First-principles data

* free-standing ZrO2 slab (parent phase: monoclinic P21/c, orientation: (-111), cation layers: 5), peroxide-type oxygen adsorption on both sides, 4 O per side per 44 Å² cell: PBEsol on r²SCAN+rVV10 geometries (remark: not checked against measurements) surface energy (mean of both faces, relative to the crystal and free O2 at 0 K) 1.75 J/m², formation energy relative to monoclinic P21/c bulk and gas-phase O2 at 0 K 485.6 meV per cation, oxygen adsorption energy E_ads per adatom in the peroxo configuration, with respect to the clean film and O2 (exothermic if negative) 0.465 eV, absolute value of the vacuum-level discontinuity across the film 0.00 eV